Computed values

Calculations on WSe6AtCl6 in P-1 with r2SCAN+rVV10 shifted to the HSE06 gap yield a computed onset above band gap of 0.13 eV, an onset of direct absorption at 10 per μm of 2.21 eV, a direct absorption at 589 nm of 5.7 per μm and an efficiency of an ideal solar cell 0.5 μm thick by direct absorption of 24.7 %.